Simulation summary

We ran LC-ωPBE-D3(BJ)/SMD//B3LYP-D4 on Si–Sn oxidation by H2O2(aq) in SiGeSn modeled as the SiH2(OH)-SnH3 cluster (reactants plus 3 explicit H2O, etchant conc. 1 M, multistep oxidative route) (remark: this method missed its lab check) and found that its Gibbs energy change from the separated reactants to the first intermediate (adduct) at 25 °C is 78.4 kJ/mol, its second-intermediate free energy referenced to the free reactants (adduct, 25 °C) is 39.3 kJ/mol and its third-transition-state Gibbs energy measured from the separated reactants, for formation of the Sn-O bond, breaking of the Si-Sn and O-O bonds and transfer of H, 25 °C is 91.0 kJ/mol.